DFT results

compound  symmetry  system  method  magnetic moment of W [μB]
copper  Fm-3m, cubic  tungsten impurity atom on the (111) facet, surface: vicinal (332) (unreconstructed), step: B (close-packed, triangular microfacet), terrace width: 11.7 Å, line density: 1 W/7.6 Å of step, site: substitutional W_Cu (top layer, step foot)  r²SCAN+rVV10 on rescaled PBEsol geometries  0.0